Simulation summary

Q: What does HISS+SOC give for the (11-20) surface of HgZn4STe4 [R3m, No. 160] (film 4.3 angstroms in thickness)?
A: The calculated energy gap is 3.1 eV.

Q: What does DFT-LDA give for the (001) surface of Pd2B [Pnnm, No. 58] (film 7.8 angstroms in thickness)?
A: The calculated energy gap is 0.0 eV.

Task: estimate the mBEEF result for the (10-11) surface of Cr8Ru5 [R-3m] (3.9 Å film).
Answer: calculated energy gap 0.0 eV

Task: estimate the BEEF-vdW result for the (110) surface of CrCo2Ge [Fm-3m] (4.0 Å film).
Answer: calculated energy gap 0.0 eV

Task: estimate the HSEsol result for the (11-20) surface of Ba2PtAl [R3m] (4.4 Å film).
Answer: calculated energy gap 0.0 eV

Task: estimate the HSE06 hybrid DFT result for the (110) surface of IrCoCuAl [F-43m] (4.1 Å film).
Answer: calculated energy gap 0.0 eV

Q: What does HSE06 hybrid DFT give for Fe2Ge [I4/mmm, No. 139]?
A: The calculated energy gap is 0.0 eV.

Q: What does HSE06 hybrid DFT give for a film with its surfaces parallel to the (10-10) planes of Pd2Ga2Al (≈11-Å-thick layer with the outermost Ga substituted by Tl, indices in the ordered crystal's lattice basis)?
A: The calculated energy gap is 0.0 eV.

Q: What does HSE06 hybrid DFT give for ScAgTe2 [P-3m1, No. 164]?
A: The calculated energy gap is 0.9 eV.

Task: estimate the HSE12 result for a (0001) film of Ni2Sn3 (about 11 Å thick, with Co for the outermost Ni).
Answer: calculated energy gap 0.0 eV

Task: estimate the r2SCAN+rVV10 result for the (100) surface of RbKMgH4 [I4mm, No. 107] (film 10.1 angstroms in thickness).
Answer: calculated energy gap 3.1 eV

Q: What does HSEsol give for Mg2HgZnSe3S [Cm, No. 8]?
A: The calculated energy gap is 2.2 eV.

Q: What does r2SCAN meta-GGA give for a film with its surfaces parallel to the (10-11) planes of PtAg (~9 Å thick ({20-21} of the parent hexagonal lattice), outermost Ag replaced by Zn)?
A: The calculated energy gap is 0.0 eV.

Task: estimate the DFT-LDA result for the (11-20) surface of ScCuIn [P63/mmc, No. 194] (film 4.5 angstroms in thickness).
Answer: calculated energy gap 0.0 eV

Task: estimate the vdW-DF-cx result for the (110) surface of Ta5Fe [P4/mmm, No. 123] (film 9.0 angstroms in thickness).
Answer: calculated energy gap 0.0 eV

Task: estimate the r2SCAN+rVV10 result for the (10-10) surface of Y3NiSn5 [P-62m, No. 189] (film 6.6 angstroms in thickness).
Answer: calculated energy gap 0.0 eV

Q: What does HSEsol give for the (001) surface of SrMgSn [Pnma, No. 62] (film 17.5 angstroms in thickness)?
A: The calculated energy gap is 0.3 eV.

Q: What does HSE12 give for the (110) surface of LaIr2Al3 [Cmcm, No. 63] (film 18.5 angstroms in thickness)?
A: The calculated energy gap is 0.0 eV.

Q: What does r2SCAN meta-GGA give for the (100) surface of Nb8Ir [I4/mmm, No. 139] (film 19.4 angstroms in thickness)?
A: The calculated energy gap is 0.0 eV.

Q: What does r2SCAN meta-GGA give for HfTiBr5I [Cm]?
A: The calculated energy gap is 0.2 eV.

Q: What does HSE06 hybrid DFT give for the (100) surface of TiNiGe2 [P4/nmm, No. 129] (film 7.4 angstroms in thickness)?
A: The calculated energy gap is 0.0 eV.

Task: estimate the DFT (PBEsol) result for the (010) surface of Y2RhSi2 [C2/m, No. 12] (film 6.3 angstroms in thickness).
Answer: calculated energy gap 0.0 eV

Q: What does HSE06 hybrid DFT give for the (101) surface of Sc3RhCo2 [P4/mmm, No. 123] (film 11.8 angstroms in thickness)?
A: The calculated energy gap is 0.0 eV.

Task: estimate the HISS result for the (100) surface of BaTeSe [Imm2, No. 44] (film 8.7 angstroms in thickness).
Answer: calculated energy gap 0.0 eV